DFT results

PBE+D3(BJ) run on monoclinic NbVW₂S₇Se (Pm, #6) finished: enthalpy of mixing ΔH_mix from the Pm end members Nb₂W₂S₇Se and V₂W₂S₇Se = 8.862 meV per atom